[PBE+D3(BJ)] Ta3VTe8 (P3m1): total magnetic moment per atom = 0.06 μB per atom
[GGA-PBE] KMnH3 (Pm-3m), spins alternating (110) planes: total magnetic moment per atom = 0.00 μB per atom
[r²SCAN] FeNi2Pt (Pmmm): total magnetic moment per atom = 1.22 μB per atom
[WC] NiCdTi2O6 (R3): total magnetic moment per atom = 0.20 μB per atom
[GGA-PBEsol] KLaNbRuO6 (F-43m): total magnetic moment per atom = 0.06 μB per atom
[GGA-PBEsol] Na2KVF6 (Fm-3m): total magnetic moment per atom = 0.20 μB per atom
[AM05] OsNi2Si (Fm-3m), on the lattice of FeNi2Si: total magnetic moment per atom = 0.00 μB per atom
[GGA-PBE] hexagonal close-packed Ni: total magnetic moment per atom = 0.64 μB per atom; vs measured: Ni (fcc, Fm-3m): saturation moment per atom 0.61 μB (298 K)
[GGA-PBE] Mn4Hf2Si5 (Ibam): total magnetic moment per atom = 0.00 μB per atom
[LAK] Fe7Pd (Im-3m): total magnetic moment per atom = 2.54 μB per atom
[GGA-PBE] DyZnPO (R-3m): total magnetic moment per atom = 1.24 μB per atom
[r²SCAN] VAlO3 (Pnma): total magnetic moment per atom = 0.40 μB per atom